Calculated properties

[DFT (PBEsol)] spinel Ge2N4Si, under biaxial strain of -2.25% in the (001) plane, other dimensions fixed (remark: without LO-TO splitting): highest phonon wavenumber at q = 0 (without LO–TO splitting) = 917 1/cm
[DFT (PBEsol)] Ir2Al3 intermetallic (#139): density of electronic states g(E) within roughly 0.2 eV on either side of the Fermi level = 0.605 states/eV per atom
[DFT (PBEsol)] Al3As6PSb4 (#160): density of electronic states g(E) within roughly 0.4 eV on either side of the Fermi level = 0.227 states/eV per atom
[HSE06+D3] C8H4N2Se2 (P21/c), at 1.5 GPa: calculated minimum direct band gap = 3.593 eV